Computed values

[r2SCAN+D3(BJ)-ATM] ordered Cd0.5Zn0.5O in Pna21, (0 1 0) slab, film 13.7 angstroms in thickness: valence band maximum below the vacuum level = 5.97 eV
[r2SCAN] NiV2O6 in Amm2, (010) surface, 10.7 Å film: valence band maximum below the vacuum level = 7.64 eV
[MS0] Al2CuAgSe4 in I-42m, (1 0 0) slab, film 14.0 angstroms in thickness: valence band maximum below the vacuum level = 5.67 eV
[rVV10] PtSn2Se6 in P-31m, sheet, 4-layer stack: valence band maximum below the vacuum level = 5.76 eV
[HSE06] ordered AlP0.2Sb0.8 in I-4, (1 0 0) slab, film 4.7 angstroms in thickness: valence band maximum below the vacuum level = 4.31 eV
[LDA] TlO3Cl in R3m, (11-20) slab, film 6.0 angstroms in thickness: valence band maximum below the vacuum level = 6.94 eV
[HSE06] KGeNO in Pca21, (1 0 0) slab, film 14.4 angstroms in thickness: valence band maximum below the vacuum level = 5.48 eV
[WC] V2CuO6 in P-1, (1 1 0) slab, film 9.6 angstroms in thickness: valence band maximum below the vacuum level = 7.80 eV
[r2SCAN] VOF in P41212, (0 0 1) slab, film 6.1 angstroms in thickness: valence band maximum below the vacuum level = 4.15 eV
[vdW-DF-C09] CdPb2Se3 in P-3m1, (10-10) slab, film 7.3 angstroms in thickness: valence band maximum below the vacuum level = 4.88 eV
[HSE06] IrCsS2 in P63/mmc, (11-20) slab, film 9.4 angstroms in thickness: valence band maximum below the vacuum level = 3.32 eV
[r2SCAN] CoNd2BaO5 in Immm, (1 0 0) slab, film 3.7 angstroms in thickness: valence band maximum below the vacuum level = 3.00 eV
[HISS] HgZnSSe in P2221, (110) surface, 12.2 Å film: valence band maximum below the vacuum level = 6.48 eV
[HISS] TaInO4 in Cmmm, (1 0 0) slab, film 6.8 angstroms in thickness: valence band maximum below the vacuum level = 9.07 eV
[r2SCAN] RbBS2, (11-20) film, thickness: approx. 8 Å: valence band maximum below the vacuum level = 4.22 eV
[MS-B86bl] Ca4FeO5 in I4/m, (100) surface, 14.7 Å film: valence band maximum below the vacuum level = 1.69 eV
[r2SCAN+D3(BJ)] AlSCl in P3m1, sheet, 3-layer stack (remark: doubtful): valence band maximum below the vacuum level = 8.17 eV
[HSE06] ZnO in Pnma, (1 0 0) slab, film 8.5 angstroms in thickness: valence band maximum below the vacuum level = 6.70 eV; vs measured: ZnO (P63mc): ionisation energy = 8 eV (approximate)
[PBEsol] Rb2ZrBr6 in Fm-3m, (111) surface, 6.1 Å film: valence band maximum below the vacuum level = 6.40 eV
[vdW-DF3-opt2] ZrBaN2, (100) film, thickness: approx. 10 Å: valence band maximum below the vacuum level = 2.98 eV
[PBEsol+D3(BJ)] ordered Sn0.2Ge0.8 in I41/a, (1 0 1) slab, hydrogen-terminated film, 9.9 Å thick: valence band maximum below the vacuum level = 4.54 eV
[PBEsol+SOC] CsGaBr4 in Pnma, (001) surface, 10.0 Å film: valence band maximum below the vacuum level = 7.02 eV
[HISS+SOC] AlIn2As2Sb in I-4m2, (1 0 0) slab, film 4.3 angstroms in thickness: valence band maximum below the vacuum level = 5.35 eV
[HSE06] ordered Sn0.25Si0.75 in Pmmn, (1 0 0) slab, hydrogen-terminated film, 12.1 Å thick: valence band maximum below the vacuum level = 4.99 eV
[HSE06] ordered GeS0.25Se0.5Te0.25 in Pm, sheet, 1 monolayer: valence band maximum below the vacuum level = 4.87 eV
[HSE06@PBE] scheelite-type CaMoO4 in I41/a, (001) surface, 5.7 Å film: valence band maximum below the vacuum level = 8.52 eV
[N12-SX] Cd2OTe in I-42d, (1 1 0) slab, film 8.2 angstroms in thickness (remark: doubtful: this k-mesh is coarse for a metal): valence band maximum below the vacuum level = 5.49 eV
[PBEsol] MoSi2O6 in C2/c, (0 0 1) slab, film 4.9 angstroms in thickness: valence band maximum below the vacuum level = 4.60 eV
[HSE12] CsSrSbBr6 in P312, (11-20) surface, 3.8 Å film (remark: doubtful: the cells may differ in a second way, such as a distortion that only some of them made, so their differences needn't come from the stated change): valence band maximum below the vacuum level = 7.04 eV
[optB86b-vdW] CaZnAsCl in R-3m, sheet, 2 layers: valence band maximum below the vacuum level = 4.99 eV
[PBEsol] TaRhO4 in P2/c, (0 0 1) slab, film 10.2 angstroms in thickness: valence band maximum below the vacuum level = 5.71 eV
[WC] Mo2WSe6, sheet: valence band maximum below the vacuum level = 5.27 eV